{"compound": "amorphous Al2O3 surface at a coverage of 7.2 OH per nm²", "system": "C atom (in a molecule with no bond to the surface; bonded to 3 F and C) of intact adsorbed CF3COOH, coverage 0.90 per nm²", "method": "PBEsol ΔSCF on r2SCAN+rVV10 geometries", "remark": "not checked against measurements; one small patch, and a learned potential made the glass; the surface is metastable, as it has a lower form; at best metastable, as a reacted form is lower", "C 1s binding energy minus that of C bonded to 3 F and C in gaseous CF3COOH [eV]": -1.21}
{"compound": "α-cristobalite SiO2 (101) with silanol number αOH = 4.9 nm⁻² (single silanols)", "system": "C atom (in C7H11HfO2; bonded to H, 2 C and Hf; one of 4 alike) of the adsorbed product of the step O-Hf(MeCp)2(OMe)* + H2O → O-Hf(MeCp)(OH)(OMe)* + MeCpH (earlier: Hf(MeCp)2Me(OMe) binds at O-H and loses Me as CH4), coverage 0.61 per nm²", "method": "HSE06 ΔSCF on r2SCAN+rVV10 geometries", "remark": "not checked against measurements; the product may have lower forms", "core-level C 1s binding-energy shift (relative to C bonded to H, 2 C and Hf in gaseous Hf(MeCp)2Me(OMe), 1.42, 1.42 and 2.50 Å from its heavy neighbours) [eV]": 0.68}
{"compound": "amorphous HfO2 surface at a coverage of 6.7 OH per nm²", "system": "C atom (in C5H9O2; bonded to 3 H and C; one of 3 alike) of reacted tBuCOOH (split into C5H9O2 (on Hf) and H (on O)), coverage 0.84 per nm²", "method": "PBEsol ΔSCF on r2SCAN+rVV10 geometries", "remark": "not checked against measurements; one small patch, and a learned potential made the glass; other products may be lower", "core-level C 1s binding-energy shift (relative to C bonded to 3 H and C in gaseous tBuCOOH) [eV]": -0.85}
{"compound": "Ir(111)-(2×2) with 0.25 ML of O in fcc sites", "system": "C atom (in CO; bonded to O, and to 3 Ir of the surface) of reacted Mo(CO)6 (split into C5MoO5 (on Ir and O) and CO (on Ir)), coverage 0.98 per nm²", "method": "PBEsol ΔSCF on r2SCAN+rVV10 geometries", "remark": "not checked against measurements; other products may be lower", "C 1s core-level shift (work function of the adsorbate-free surface added) with respect to C bound to O and Mo in gaseous molybdenum hexacarbonyl [eV]": -2.03}
{"compound": "Si(100)-(2×1), with one H on each dimer atom", "system": "C atom (in C5H5Co; bonded to H, 2 C and Co; one of 5 alike) of the adsorbed product of the step Si-H* + CoCp2 → Si-Co(C5H5)* + CpH, coverage 0.85 per nm²", "method": "PBEsol ΔSCF on r2SCAN+rVV10 geometries", "remark": "not checked against measurements; the product may have lower forms; less sure, as electrons probably drifted into a level that the hole pulls down", "C 1s XPS peak shift in binding energy, referenced to C with 4 bonded H neighbours in CH4 vapour [eV]": -1.43}
{"compound": "0.5 ML O(3-fold hollow)/Mo(110)-(2×1)", "system": "C atom (in C6H16NSi; bonded to 3 H and C; one of 4 alike) of reacted SiH3(NiPr2) (split into C6H16NSi (on O) and H (on Mo)), coverage 0.89 per nm²", "method": "r2SCAN ΔSCF on r2SCAN+rVV10 geometries", "remark": "not checked against measurements; other products may be lower; the hole is probably overscreened in this small cell", "C 1s binding energy shift with respect to C bound to 3 H and another C in gaseous SiH3(NiPr2) (adsorbate-free surface's work function added) [eV]": 0.10, "core-hole relaxation part of the work-function-corrected ΔEB(C 1s) w.r.t. C attached to 3 H and C in gas-phase SiH3(NiPr2) (adsorbate-free surface's φ added) [eV]": -0.85}
{"compound": "Ru(0001) fully covered with fcc-site H", "system": "C atom (bonded to 2 C, and to 2 Ru of the surface) of intact adsorbed 3-hexyne, coverage 0.99 per nm²", "method": "RPBE ΔSCF on r2SCAN+rVV10 geometries", "remark": "not checked against measurements; at best metastable, as a reacted form is lower; a bond of the surface opens", "core-level C 1s binding-energy shift (relative to C bonded to 2 C in gaseous hexyne, after adding the adsorbate-free surface's work function) [eV]": -1.08}
{"compound": "ordered Hf0.5Zr0.5O2", "space_group": "#7", "system": "vacancy-C pair (VO–CO), polar orthorhombic phase, Hf and Zr in alternate (001) planes, charge -2, on the O site with 2 Hf at 2.13 to 2.25 Å and 2 Zr at 2.13 to 2.26 Å and the O site with 2 Hf at 2.12 to 2.24 Å and 2 Zr at 2.15 to 2.26 Å, atom: C with 2 Zr at 2.09 to 2.10 Å, 2 Hf at 2.12 to 2.19 Å and 2 O at 2.65 to 2.70 Å, part of the defect", "method": "PBEsol ΔSCF on r2SCAN geometries", "remark": "such values missed their lab check", "ΔEB(C 1s) relative to C_O (q = -2) [eV]": 0.09}
{"compound": "clean W(110) surface", "system": "C atom (in C8H24N4Ta; bonded to 3 H and N; C-N 1.47 Å; one of 6 alike) of reacted Ta(NMe2)5 (split into C8H24N4Ta (on W) and C2H6N (on W)), coverage 0.88 per nm²", "method": "PBEsol ΔSCF on r2SCAN+rVV10 geometries", "remark": "not checked against measurements; other products may be lower", "ΔEB(C 1s) relative to C bound to 3 H and N in PDMAT vapor, vacuum-referenced by adding the adsorbate-free surface's work function [eV]": -0.35}
{"compound": "RuAl(110) (clean surface)", "system": "C atom (in C6H15O3Si; bonded to 2 H, O and C; one of 3 alike) of reacted Si(OEt)4 (split into C6H15O3Si (on Al and Ru) and C2H5O (on Al and Ru)), coverage 1.00 per nm²", "method": "RPBE ΔSCF on r2SCAN+rVV10 geometries", "remark": "not checked against measurements; other products may be lower", "core-level C 1s binding-energy shift (relative to C bonded to 2 H, O and C in gaseous Si(OEt)4, after adding the adsorbate-free surface's work function) [eV]": -0.72}
{"compound": "pristine surface of amorphous InGaZnO4", "system": "C atom (in C2H5; bonded to 2 H and C, and to In of the surface) of reacted ZnEt2 (split into C2H5Zn (on O) and C2H5 (on In)), coverage 0.86 per nm²", "method": "PBEsol ΔSCF on r2SCAN+rVV10 geometries", "remark": "not checked against measurements; one small patch, and a learned potential made the glass; other products may be lower", "core-level C 1s binding-energy shift (relative to C bonded to 2 H, C and Zn in gaseous ZnEt2) [eV]": 0.29}
{"compound": "bare CoSi2(111), ending in a Si-Co-Si trilayer", "system": "C atom (in C2H5Al; bonded to 3 H and C) of reacted AlEt3 (split into C2H5Al (on Co and Si) and 2 × C2H5 (on Si)), coverage 0.91 per nm²", "method": "r2SCAN ΔSCF on r2SCAN+rVV10 geometries", "remark": "not checked against measurements; other products may be lower", "core-level C 1s binding-energy shift (relative to C bonded to 3 H and C in gaseous AlEt3, after adding the adsorbate-free surface's work function) [eV]": -0.78, "initial-state part of the C 1s shift (relative to C bonded to 3 H and C in gaseous AlEt3, after adding the adsorbate-free surface's work function) [eV]": 0.83, "final-state (screening) part of the C 1s shift (relative to C bonded to 3 H and C in gaseous AlEt3, after adding the adsorbate-free surface's work function) [eV]": -1.61}